PBE0@PBE gives a neutral vacant C site (site 3 of 3) in NaLiC2 (sodium lithium carbide) (C2) (cell size N_atoms = 24) a computed E_gap (HOMO-LUMO) of 2.564 eV, a net spin magnetization integrated over the cell of 2 μ_B and a highest spin magnetic moment among all atomic sites of 0.471 μ_B.
DFT (PBE) gives a Sn atom occupying a Ga lattice site (site 2 of 3) in Ga3Al5As8 (gallium aluminum arsenide) (P3m1) (1 of 9 replaced) a computed E_gap (HOMO-LUMO) of 0.000 eV.
PBEsol+D3 predicts that a Bi atom occupying a Ge lattice site (4-fold site) in Ge5SiN8 (R-3m) (1 of 10 replaced) has a computed E_gap (HOMO-LUMO) of 0.000 eV.
DFT (PBEsol) gives Fe substituting for V (site 2 of 2) in TaVP2 (C2) (11.1% Fe) (remark: doubtful: the moment doesn't fit the electron count, so bands are partly filled on this k-mesh) a computed E_gap (HOMO-LUMO) of 0.000 eV.
r²SCAN0 gives As substituting for Se in Cd2SSe (P3m1) (under -2.4% of biaxial strain in the (0001) plane, 11.1% As) a computed E_gap (HOMO-LUMO) of 1.346 eV, a net spin magnetization integrated over the cell of 1 μ_B and a highest spin magnetic moment among all atomic sites of 0.280 μ_B.
DFT (PBE) predicts that a neutral Rb interstitial in RbSn2AsBr2 (P-6m2) (cell size N_atoms = 24) has a computed E_gap (HOMO-LUMO) of 0.000 eV.
DFT (PBEsol) predicts that a Se atom occupying a P lattice site (next to 4 B) in B3AlP4 (P-4m2) (12.5% Se doping) has a computed E_gap (HOMO-LUMO) of 0.000 eV.
DFT (PBEsol) gives a neutral P-on-Al antisite (next to 1 As and 3 P) in Al3PAs2 (P3m1) (+1.2% biaxial strain in the (0001) plane (cubic {111}), 24-atom supercell) a computed E_gap (HOMO-LUMO) of 0.000 eV.
DFT (PBEsol) gives a neutral vacant Si site (next to 3 Ge and 1 Si) in Si5Ge3 (P-43m) (cell size N_atoms = 32) a computed E_gap (HOMO-LUMO) of 0.000 eV.
revPBE gives neutral interstitial Cu in SnSi7 (tin silicide) (Cmm2) (cell size N_atoms = 24) a computed E_gap (HOMO-LUMO) of 0.000 eV.
mBJ gives a N atom occupying an O lattice site in ScGaO3 (scandium gallium oxide) (R3c) (16.7% N doping) a computed E_gap (HOMO-LUMO) of 3.296 eV.
PBEsol0 predicts that an As atom occupying a S lattice site (7-fold site) in Cs2S3 (cesium sulfide) (Cmc2_1) (8.33% As doping) has a computed E_gap (HOMO-LUMO) of 2.080 eV, a net spin magnetization integrated over the cell of 1 μ_B and a highest spin magnetic moment among all atomic sites of 0.302 μ_B.
PBEsol0 gives Zn substituting for In in HInO2 (Pmn21) (1 in 8) a computed E_gap (HOMO-LUMO) of 0.000 eV, a net spin magnetization integrated over the cell of 1 μ_B and a highest spin magnetic moment among all atomic sites of 0.214 μ_B.
LDA (VWN) gives an As atom occupying a S lattice site (next to 3 Ti) in SnTiS4 (tin titanium sulfide) (P-3m1) (6.25% As doping) a computed E_gap (HOMO-LUMO) of 0.000 eV.
LAK predicts that a Cd atom occupying a Ga lattice site in CuAu-ordered InGaSb2 (25% Cd doping) has a computed E_gap (HOMO-LUMO) of 0.000 eV.
DFT (PBEsol) predicts that a Ga atom occupying a Sn lattice site (next to 1 Ge and 3 Si) in Sn2Ge3Si3 (P3m1) (1 of 8 replaced) has a computed E_gap (HOMO-LUMO) of 0.000 eV.